| crystal | method | remark | theoretical E<sub>g</sub> excluding tail states [eV] |
|---|---|---|---|
| As–Sb–Se glass (39 at.% As, 6 at.% Sb and 55 at.% Se) | r²SCAN+D3 | a learned potential made the glass | 1.62 |